DFT results

According to HSE06, cubic In2Ga2PAs3 [F-43m] has a volume of 25 Å³ per atom. At the PET-OMat-S (machine-learned potential) level, Y2CoIn8 [P4/mmm] shows a volume of 24 Å³ per atom. According to rVV10, orthorhombic PbH3Br [Cmc21] (remark: without LO-TO splitting) has a highest zone-center phonon of 1773 cm⁻¹. According to PBEsol+D3(BJ), hexagonal Mg3PN3 [P63/mmc] (at 3 GPa) has a volume of 12 Å³ per atom.